compound; space group; system; method; DOS near EF (about ±0.2 eV) [states/eV per atom]; total energy per atom referenced to zero strain [meV per atom]; σ (uniaxial, tension positive) [GPa]
rhombohedral Y4Zn3Ga; R-3m; +1.2% strain applied along the [1-100] axis; PBEsol; 0.947; 0.933; 1.196